When the (110) facet of F6 Nb1 Pb1 [Fm-3m] (film 9.4 angstroms in thickness) is calculated with r2SCAN meta-GGA, the work function is 3.2 eV.
When the (101) facet of Al5 Cu1 Ni4 [P4/mmm] (film 8.5 angstroms in thickness) is calculated with optB88-vdW, the work function is 4.3 eV.
When the (110) surface of ScAuAgGa [F-43m] (9.2 Å film) is calculated with TM, the work function is 4.0 eV.
We ran HSE06 hybrid DFT on a (010) film of ScAsTe (about 8 Å thick (on the ordered crystal's own axes), with Bi for the outermost As) (remark: doubtful: this k-mesh is coarse for a metal) and found that its work function is 4.3 eV.
We ran r2SCAN meta-GGA on the (010) facet of As1 Co1 Nb1 [Pnma] (film 7.4 angstroms in thickness) and found that its work function is 4.4 eV.
When the (100) facet of Ag1 Pt2 [P21/m] (film 8.1 angstroms in thickness) is calculated with HISS+SOC, the work function is 4.7 eV.
We ran r2SCAN meta-GGA on the (100) surface of ZrCuSi2 [P4/nmm] (5.5 Å film) and found that its work function is 4.3 eV.
When a (010) thin film of Fe1 Pt3 V2 (~11 Å thick ({110} of the parent tetragonal lattice), outermost Pt replaced by Co) is calculated with DFT (PBEsol) (remark: doubtful), the work function is 4.3 eV.